{"compound": "CaPd2Ge2", "space_group": "I4/mmm", "system": "(100) surface, 4.4 Å film", "method": "optB88-vdW", "density of states N(E) averaged over approximately EF ± 0.2 eV [states/eV per atom]": 0.659}
{"compound": "W2Ag", "space_group": "Fmmm", "system": "(010) surface, 8.9 Å film", "method": "DFT (PBE)", "density of states N(E) averaged over approximately EF ± 0.2 eV [states/eV per atom]": 0.713}
{"compound": "Ru2NiAl3(100) surface", "space_group": "Cmmm, no. 65", "system": "4.1-Å-thick slab", "method": "DFT (PBE)", "density of states N(E) averaged over approximately EF ± 0.2 eV [states/eV per atom]": 0.954}
{"compound": "Co", "system": "slab cut parallel to the (001) plane, thickness ≈ 12 Å", "method": "DFT (PBE)", "density of states N(E) averaged over approximately EF ± 0.2 eV [states/eV per atom]": 1.154, "spin polarisation in the vicinity of the Fermi level [%]": -73.61, "maximum atom-resolved spin moment [μB]": 1.879}
{"compound": "Hf4CN2(100) surface", "space_group": "I4/mmm, no. 139", "system": "4.5-Å-thick slab", "method": "DFT-LDA", "density of states N(E) averaged over approximately EF ± 0.2 eV [states/eV per atom]": 0.342}
{"compound": "delafossite PtCoO2(11-20) surface", "system": "8.4-Å-thick slab", "method": "PW91", "density of states N(E) averaged over approximately EF ± 0.2 eV [states/eV per atom]": 0.542}
{"compound": "Ge4Si3C", "space_group": "P3m1", "system": "(11-20) surface, 7.5 Å film", "method": "DFT (PBEsol)", "density of states N(E) averaged over approximately EF ± 0.2 eV [states/eV per atom]": 0.209}
{"compound": "W3Mo2", "space_group": "Fmmm, no. 69", "method": "DFT-LDA", "density of states N(E) averaged over approximately EF ± 0.2 eV [states/eV per atom]": 0.517}